According to HSE06 hybrid DFT, interstitial H in a non-crystalline In-Al-Zn mixed oxide (In:Al:Zn = 3:1:2 by moles of metal) (154-atom supercell, sample 2) (remark: a learned potential made the glass; the activation energy is too high, to judge by measurements on In-Ga-Zn oxides) has a migration energy for long-range transport measured from the global-minimum site, charge state +1 of 1.47 eV.